r²SCAN run on Si4TiV (space group P2/c, No. 13), (001) surface, thickness t = 8.1 Å (remark: doubtful: it includes the strain energy of another functional's geometry) finished: surface energy per unit area = 2.39 J/m²
PBEsol run on AsGaIn3N3 (space group P3m1, No. 156), neutral vacant nitrogen site (next to 4 In), supercell of 32 atoms (remark: doubtful: the moment doesn't fit the electron count, so bands are partly filled on this k-mesh) finished: cell spin magnetic moment = 0.543 μ_B, largest on-site spin moment = 0.056 μ_B
r2SCAN+rVV10 run on ordered Hf0.2Ti0.8N (space group Immm, No. 71), (001) surface, thickness t = 15.1 Å finished: work function φ = 3.03 eV
PBE run on AgAu (space group P4/mmm, No. 123), (101) surface, thickness t = 7.0 Å finished: work function φ = 4.89 eV
MACE-MPA-0 (machine-learned potential) run on MgZnAl4S8 (space group F-43m) finished: bulk elastic modulus = 91 GPa
LDA run on alpha-SnO (space group P4/nmm), sheet, 1 layer finished: CBM depth below vacuum = 2.78 eV [observed: SnO (P4/nmm): electron affinity 3.8 eV (printed film about 4 nm thick, UPS)]
PBEsol run on Al2AsO8P (space group I-4, No. 82), neutral oxygen self-interstitial, supercell of 24 atoms finished: maximum displacement of a host atom from its unrelaxed position = 1.257 angstrom
CHGNet 0.3.0 (machine-learned potential) run on AuGaSTe (space group R3m, No. 160), (11-20) surface, thickness t = 6.4 Å finished: surface energy per unit area = -0.07 J/m²
SCAN run on Zr3TaC4 (space group R-3m), neutral H interstitial, 32-atom cell finished: DOS near E_F (about ±0.4 eV) = 0.213 states/eV per atom
HSE06@PBE run on AlBN2 (space group R3m) finished: theoretical minimum direct band gap = 5.384 eV
PBE+D3(BJ) run on BiSbSeTe2 (space group C2/m), sheet, 1 layer finished: CBM depth below vacuum = 4.36 eV
PET-OMAD-S (machine-learned potential) run on AuBiCuSn (space group P3m1, No. 156), (11-20) surface, thickness t = 8.7 Å finished: surface energy per unit area = 0.70 J/m²
vdW-DF-cx run on Al (space group Fm-3m), (110) surface, 14.2 Å film finished: surface energy per unit area = 1.28 J/m² [observed: Al (Fm-3m): mean surface energy 1.14 J/m² (at 23-32% of melting temperature, possibly oxidized surface, void annealing)]
r²SCAN run on FeSb3 (space group Im-3) finished: DOS near E_F (about ±0.4 eV) = 0.469 states/eV per atom, DOS spin polarization near E_F = -81.79 %, largest on-site spin moment = 1.185 μ_B
PBEsol run on H6Na2Pt (space group Fm-3m, No. 225), (110) surface, thickness t = 10.2 Å finished: CBM depth below vacuum = 2.59 eV
PBE run on delta′-niobium nitride (space group P6_3/mmc, No. 194), zirconium-for-niobium substitution, 1/18 substitution finished: substitution energy = -1.04 eV